DFT results

| crystal | space group | theory | longitudinal elastic wave velocity of the polycrystalline aggregate [km/s] | S-wave velocity VS of the polycrystalline aggregate [km/s] | Debye temperature (TD) derived from the elastic tensor [K] |
|---|---|---|---|---|---|
| LiCdInSe3 | P21 | r²SCAN+rVV10, from the elastic constants | 3.47 | 1.70 | 190 |